Si (Fd-3m), interstitial Ti at the perfect 60° dislocation, Burgers vector 1/2⟨110⟩, line along ⟨110⟩, glide plane (111), core structure: glide set, with a 5/7 ring and its core atoms paired along the line, one defect per 15.4 Å of line by r²SCAN (remark: not checked against measurements) → transition level above the bulk valence band (+1/0, in the bulk) 0.69 eV
BAs (F-43m), O_As at the As core of the 90° Shockley partial dislocation, Burgers vector 1/6⟨112⟩, line along ⟨110⟩, glide plane (111), core structure: glide set, with the double-period reconstruction, one defect per 13.5 Å of line by r²SCAN (remark: not checked against measurements) → transition level above the bulk valence band (+1/0, in the bulk) 0.07 eV, transition level above the bulk valence band (0/-1, in the bulk) 0.67 eV
AlN (P63mc), interstitial Mg at the threading screw (c-type) dislocation, Burgers vector [0001], line along [0001], lowest core structure found, one defect per 10.0 Å of line by r²SCAN (remark: not checked against measurements) → transition level above the bulk valence band (+1/0, at the core) 1.75 eV, transition level above the bulk valence band (0/-1, at the core) 3.01 eV, transition level above the bulk valence band (+2/0, in the bulk) 4.13 eV, transition level above the bulk valence band (0/-1, in the bulk) 4.74 eV
GaSb (F-43m), Cd_Ga at the Ga core of the 30° Shockley partial dislocation, Burgers vector 1/6⟨112⟩, line along ⟨110⟩, glide plane (111), core structure: glide set, with its core atoms paired along the line, one defect per 17.3 Å of line by HSE06 on r²SCAN geometries (remark: not checked against measurements; includes the potential of a charged line, which depends on the cell; an electronic state is unsure) → transition level above the bulk valence band (+1/-1, at the core) 0.27 eV
AlAs (F-43m), Mn on Al's site at the As core of the perfect 60° dislocation, Burgers vector 1/2⟨110⟩, line along ⟨110⟩, glide plane (111), core structure: glide set, with a 5/7 ring and a single period, one defect per 16.1 Å of line by HSE06 on r²SCAN geometries (remark: not checked against measurements; includes the potential of a charged line, which depends on the cell) → transition level above the bulk valence band (+1/-1, at the core) 1.06 eV
InP (F-43m), Cu on In's site at the P core of the perfect 60° dislocation, Burgers vector 1/2⟨110⟩, line along ⟨110⟩, glide plane (111), core structure: glide set, with a 5/7 ring and a single period, one defect per 16.7 Å of line by r²SCAN (remark: not checked against measurements) → transition level above the bulk valence band (0/-1, in the bulk) 0.20 eV, transition level above the bulk valence band (-1/-2, in the bulk) 0.51 eV
GaN (P6_3mc), H substituting for N at an a-type threading edge dislocation (TED), Burgers vector 1/3⟨11-20⟩, line along [0001], glide plane (1-100), core structure: 8 ring, one defect per 10.4 Å of line by HSE06 on r²SCAN geometries (remark: not checked against measurements) → transition level above the bulk valence band (+2/0, in the bulk) 2.28 eV
C (Fd-3m), interstitial B at the 30° Shockley partial, Burgers vector 1/6⟨112⟩, line along ⟨110⟩, glide plane (111), core structure: glide set, with its core atoms paired along the line, one defect per 10.1 Å of line by r²SCAN (remark: not checked against measurements) → transition level above the bulk valence band (+1/0, at the core) 1.23 eV, transition level above the bulk valence band (0/-1, at the core) 2.40 eV, transition level above the bulk valence band (-1/-2, at the core) 2.88 eV, transition level above the bulk valence band (+1/0, in the bulk) 0.69 eV, transition level above the bulk valence band (0/-1, in the bulk) 1.94 eV
BN (F-43m), V_N at an undissociated perfect screw dislocation, Burgers vector 1/2⟨110⟩, line along ⟨110⟩, lowest core structure found, one defect per 10.2 Å of line by HSE06 on r²SCAN geometries (remark: not checked against measurements) → transition level above the bulk valence band (+1/-3, in the bulk) 4.51 eV
GaP (F-43m), substitutional In on the Ga site at the P-core 90° Shockley partial, Burgers vector 1/6⟨112⟩, line along ⟨110⟩, glide plane (111), core structure: glide set, with the double-period reconstruction, one defect per 15.4 Å of line by HSE06 on r²SCAN geometries (remark: not checked against measurements; includes the potential of a charged line, which depends on the cell) → transition level above the bulk valence band (0/-2, at the core) 1.06 eV
GaAs (F-43m), Ge substituting for As at the As-core 60° perfect dislocation, Burgers vector 1/2⟨110⟩, line along ⟨110⟩, glide plane (111), core structure: glide set, with a 5/7 ring and a single period, one defect per 16.0 Å of line by HSE06 on r²SCAN geometries (remark: not checked against measurements; includes the potential of a charged line, which depends on the cell) → transition level above the bulk valence band (+1/-1, at the core) 0.94 eV
SiC (F-43m), Al interstitial at the Si-core Lomer dislocation, Burgers vector 1/2⟨110⟩, line along ⟨110⟩, glide plane (001), core structure: 5/7 ring, one defect per 12.3 Å of line by r²SCAN (remark: not checked against measurements; the crystal between the cell's cores is strongly sheared) → transition level above the bulk valence band (+3/+2, at the core) 0.71 eV, transition level above the bulk valence band (+2/+1, at the core) 0.82 eV, transition level above the bulk valence band (+1/0, at the core) 1.25 eV